PBEsol run on asymmetric 104° (2 3̄ 5)/(1̄ 0 1̄) GB in MnP-type NiSi with interstitial O, site ranked 80 of 156 from the most stable by a learned potential, 0.79 solute atoms per nm² (remark: not checked against measurements; may depend on the cell's size) finished: segregation energy relative to the most stable site in bulk NiSi (negative if bound) = -0.21 eV